First-principles data

C26H24Br2CuN4O8 (space group P-1); r2SCAN+rVV10; closest H–O contact distance: 0.97 Å; closest N–H contact distance: 1.02 Å; closest H–C contact distance: 1.08 Å; closest C–O contact distance: 1.25 Å; closest N–C contact distance: 1.33 Å; d_NN(C–C): 1.39 Å